DFT results

| compound | symmetry | system | method | result |
|---|---|---|---|---|
| ScIn$_{2}$Al$_{3}$N$_{6}$ | Cm, No. 8 | $\mathrm{Hg_{Al}}$ center (site 2 of 3), 1 in 9 | DFT (r2SCAN) | a 12.30 angstrom; lattice constant b 3.341 angstrom; unit-cell parameter c 7.868 angstrom; avg. dopant–NN distance (4 neighbors) 2.250 angstrom; ΔV$_{atom}$/V$_{atom}$ 2.984 % |
| BaSrPd$_{2}$Ga$_{2}$ | P$\bar{3}$m1, No. 164 | $\mathrm{Si_{Ga}}$ center, 1 in 8 | DFT (r2SCAN) | a 4.355 angstrom; unit-cell parameter c 9.398 angstrom; avg. dopant–NN distance (3 neighbors) 2.430 angstrom; ΔV$_{atom}$/V$_{atom}$ -0.474 % |
| Nb$_{2}$Au | P4/nmm, No. 129 | - | DFT (r2SCAN) | a 3.378 angstrom; unit-cell parameter c 9.370 angstrom; mass density 11.89 g/cc; mean nearest-neighbor separation 2.834 angstrom; minimum nearest-neighbour distance 2.817 angstrom |
| Co$_{2}$WGe$_{2}$ | Fmmm, No. 69 | - | DFT (r2SCAN) | a 5.082 angstrom; lattice constant b 5.084 angstrom; unit-cell parameter c 10.26 angstrom; mass density 11.20 g/cc; mean nearest-neighbor separation 2.367 angstrom; average distance between Ge and its 5 nearest neighbours 2.285 angstrom |